With an index that was given by hand, we obtain for BiAl2S4 [P4/nnc] (gap: HSE06, wavelength: 248, period: 100, width: 30, height: 150) (remark: with an index that was given by hand) a wire-grid extinction ratio at 248 nm of 40.9 dB, a wire-grid transmittance at 248 nm of 43 %, a film's refractive index n at 248 nm of 2.66 and a film's extinction coefficient k at 248 nm of 1.43. Calculations on AgAs2 [P2_1/c, monoclinic] with hybrid DFT (HSE06) yield a calculated band gap of 0.94 eV. With DFT (r2SCAN), we obtain for MnGeP2 [I-42d] a largest atomic moment of 3.92 μB, a magnetisation of 0.00 T and a lead of parallel spins over the best other order of -195 meV per magnetic atom. Calculations on Y2RhAg [Fm-3m, cubic] with DFT (PBEsol) yield a shear modulus of 30 GPa and a Young's modulus of 83 GPa. Calculations on RbPrO2 [R-3m, rhombohedral] with r2SCAN+rVV10 yield a highest vibration at Γ, without the longitudinal shift of 444 cm⁻¹, a frequency of the strongest Raman line of 338 cm⁻¹, a scattering efficiency of the strongest Raman line above 50 cm⁻¹ of 142.2 10⁻⁹ per cm and steradian, a share of the strongest Raman line in the spectrum's area of 94 % and a scattering efficiency of all the Raman lines above 50 cm⁻¹, longitudinal ones aside of 151.6 10⁻⁹ per cm and steradian. With HSE06, with r2SCAN's spin-orbit correction, we obtain for Zn4Ga5Al3O16 [Pmma, orthorhombic] a calculated band gap in the photodiode of 4.72 eV. Calculations on Ga2Ge2SeS [P3m1, trigonal] with r2SCAN+D4 with independent particles and HSE06's gap, at long wavelengths yield a long-wave birefringence by independent particles of 0.045 and a long-wave refractive index by independent particles of 2.93. Calculations on 3R-CuAlO2 with Slack's formula on r2SCAN's elastic constants yield a lattice thermal conductivity at 300 K by Slack's formula of 21.1 W/(m K). In the lab, it shows a thermal conductivity of 3.5 W/(m K) (delafossite, 298 K, bulk material). With r2SCAN+rVV10, we obtain for Mg2CuAgSb2 [I-4c2] a volume of 20.7 Å³/atom. Calculations on TaVSn2Sb2 [F222, orthorhombic] with DFT (r2SCAN) yield a largest atomic moment of 1.50 μB, a magnetisation of 0.00 T, a size of the spin polarisation at Fermi level of 0.00 % and a lead of parallel spins over the best other order of -60 meV per magnetic atom. Calculations on LaPtAl3 [I4mm, tetragonal] with DFT (r2SCAN) yield a width of the hyperbolic range of photon energy of 0.00 eV, a chroma C* of 5, a lightness L* of 79, a redness a* of 4, a yellowness b* of 4 and a least plasma energy over polarisations of 4.12 eV. With DFT (r2SCAN), we obtain for Fe2Co [I4/mmm, tetragonal] a density of 8.20 g/cm³, an energy above competing phases of -1 meV/atom, a cohesive energy of 4.85 eV/atom and a states at Fermi level of 0.31 per eV per atom. Calculations on Tl2Zn3Te4 [P-3m1, trigonal] with hybrid DFT (HSE06) yield a calculated band gap of 0.42 eV. With r2SCAN, from the optical spectrum, we obtain for Mg3NbN3F [R3m] a plasma energy of the free electrons of 3.14 eV. Calculations on CrVO4 [P2/c, monoclinic] with r2SCAN+U yield a largest atomic moment of 2.34 μB, a magnetisation of 0.00 T and a lead of parallel spins over the best other order of -3.5 meV per magnetic atom. Measurements on CrVO4 (CrVO4 type, Cmcm) find an ordered moment of 2.1 μB (for Cr, neutron diffraction). Calculations on Pb2HfO4 [P4_2/mbc, tetragonal] with r2SCANh yield a net moment of 0.00 μB/atom. Calculations on ZnGeN2(102) surface [I-42d, tetragonal] with r2SCAN+rVV10 yield a surface energy of 2.26 J/m2. Calculations on the (120) surface of Cs3NbTe4 [Pnma] with r2SCAN+rVV10 yield a surface energy of 0.26 J/m2. With DFT (r2SCAN), we obtain for Li3Ti5Co3Ni2Ge5 [I-4m2, tetragonal] a bulk modulus of 153 GPa. With hybrid DFT (HSE06), we obtain for Ag3Ir5S9 [C2/m, monoclinic] an energy of formation of -0.42 eV/atom. With HSE06 with independent particles, at long wavelengths, we obtain for Li3ScAt6 [C2/m, monoclinic] (wavelength: 193) a long-wave refractive index by independent particles on HSE06's bands of 2.26 and a long-wave birefringence by independent particles on HSE06's bands of 0.031. With hybrid DFT (HSE06), we obtain for NaAlSn4Ge [P1] a calculated band gap of 0.86 eV. Calculations on HgGaAlSiAs4(110) surface [Pc, monoclinic] with DFT (r2SCAN) yield a surface energy of 0.50 J/m2. Calculations on NiMoN2 [P6_3/mmc, hexagonal] with Meep, on r2SCAN yield a contrast of the mask's dense lines of 96.6 % and a mask's difference in best focus between two pitches of 5.6 nm. Calculations on Bi4TaV3O16 [P2, monoclinic] with r2SCAN+U yield an energy of formation of -2.13 eV/atom. Calculations on RhVO4 [P2_12_12, orthorhombic] (without spin polarization) with r2SCAN+U yield a volume of 9.9 Å³/atom. Calculations on Mg2Ir3Si [P63/mmc] (spin-orbit: if heavy) with Eliashberg theory (on r2SCAN's linear response, with PBEsol's spin-orbit correction) yield a coherence length without defects in r2SCAN, with any correction for spin-orbit coupling of 10 nm, a spread of the superconducting gap over the Fermi surface in r2SCAN, with any correction for spin-orbit coupling of 44 % and a product of λ and the phonons' mean square energy in r2SCAN, with any correction for spin-orbit coupling of 228 meV². With Boltzmann equation in the hybrid HSE06, we obtain for MnSiN2 [I-42d] (temperature: 300) a mean width of the phonons, as a share of their frequency, at 300 K by the Boltzmann equation in HSE06 of 0.50 % and a share of the lattice thermal conductivity that is tunnelling between modes at 300 K by the Boltzmann equation in HSE06 of 0.29 %. Calculations on LiIr2Sn3 [P6_3/mmc, hexagonal] with DFT (r2SCAN) yield a volume of 18.1 Å³/atom. With r2SCAN+rVV10, we obtain for KNaCu6S4 [C2/m, monoclinic] a net moment of 0.00 μB/atom. Calculations on the (11-20) surface of Li5BaYCdBi2Sb2 [P3m1] with DFT (r2SCAN) yield a surface energy of 0.58 J/m2. With Boltzmann transport at a constant relaxation time (r2SCAN's bands fitted to HSE06's, without spin-orbit coupling), we obtain for MgZnSc3SbS8 [R3m, rhombohedral] (temperature: 300, bands: hse06, doping: 20) a Seebeck coefficient with 10²⁰ electrons per cm³ at 300 K from the bands alone of -56 μV/K, a conductivity mass with 10²⁰ electrons per cm³ at 300 K of 0.47 mₑ, a complexity factor with 10²⁰ electrons per cm³ at 300 K of 0.8, a peak power factor with electrons at 300 K for 10 fs of 2.5 μW/(cm K²), a peak power factor with electrons at 300 K for 10 fs along the best axis of 2.6 μW/(cm K²) and a ratio of the best axis's peak power factor with electrons at 300 K to the worst axis's at that doping of 1.1.